DFT results

HgInPb in C2/m by r2SCAN → density of states within about 0.2 eV of the Fermi level 0.439 states/eV per atom